First-principles data

Within r2SCAN+rVV10, a free-standing Hf0.5Zr0.5O2 slab (parent phase: monoclinic P21/c, orientation: (011), cation layers: 8) (alternating Hf/Zr layers, 3 substitution(s) of 2 F for one O per 38 Å² cell on each side) (remark: not checked against measurements) is found to have a surface formation energy (mean of both faces, relative to the crystal and free HF and H2O at 0 K) of -0.76 J/m^2, a relative energy (references: monoclinic P21/c bulk, free HF and free H2O, 0 K) of -222.0 meV per cation, a ΔE_rxn per O exchanged for 2 F (clean-slab reference, HF consumed, H2O formed, negative if favored) of -2.069 eV, an absolute electrostatic potential energy difference between the vacuum regions on either side of the slab of 0.06 eV and an ionization potential change ΔI compared with the bare slab (bulk valence band top to vacuum level, both faces averaged) of 3.33 eV.

a freestanding (100)-oriented ZrO2 thin film 6 cation layers thick, cut from the ferroelectric orthorhombic Pca2_1 phase (polar axis [001], H2O-covered surfaces (1 H2O/26 Å² each)) was studied in LDA on r2SCAN+rVV10 geometries (remark: the same calculation in r2SCAN+rVV10 missed its lab check), where its surface formation energy (mean of both faces, relative to the crystal and free H2O at 0 K) equals 0.27 J/m^2 and its energy of adsorption on the initially bare film, per H2O (negative when energetically favoured) equals -2.353 eV.